crystal; symmetry; system; theory; remark; result
Zr6Os2Ir; I4/mmm; (001) surface; r²SCAN; -; work function 4.14 eV
Mg11Zn(NO3)2(OH)14F8; P1; -; r2SCAN+rVV10; -; bulk modulus 49 GPa
Sc2VMoC4; R-3m; -; isotropic Eliashberg theory in PBEsol; -; superconducting temperature by isotropic Eliashberg theory 1.0 K
orthorhombic SrNbO3; Imma; -; r²SCAN; -; "width of the clear window above the lowest plasmon 2.75 eV; width of the hyperbolic range of photon energy 0.00 eV; chroma C* 84; lightness L* 60; redness a* 50; yellowness b* 67"
tetragonal lanthanum oxyselenide; I4/mmm; gap: HSE06, wavelength: 193, period: 100, width: 30, height: 150; Meep, on r2SCAN with the gap of HSE06; -; "wire-grid extinction ratio at 193 nm 39.5 dB; wire-grid transmittance at 193 nm 26 %"
rhombohedral ordered WTe0.5S1.5; R3m; -; r2SCAN+rVV10; -; "density 8.13 g/cm³; energy above competing phases 26 meV/atom; cohesive energy 5.44 eV/atom"
orthorhombic SmMoO3; Pnma; -; r²SCAN; 4f moments left out; "largest atomic moment 1.50 μB; magnetisation 0.00 T; lead of parallel spins over the best other order -169 meV per magnetic atom"
monoclinic AlNOF4; P2_1; -; r2SCAN+rVV10; -; energy of formation -2.47 eV per atom
rhombohedral Y2Cu3Zn8Al6; R-3m; -; phonons alone in r2SCAN, at 300 K; -; mean free path of electrons at 300 K in r2SCAN 17.2 nm
rhombohedral Ti7SiO16; R32; -; r2SCANh; without LO-TO splitting; top optical phonon 803 cm⁻¹
Th4TiGe4MoN14; P-4; (121) surface; r²SCAN; may be polar; surface energy 1.46 J/m²
monoclinic ruthenium tetraphosphide; C2/c; -; r²SCAN; -; bulk modulus 157 GPa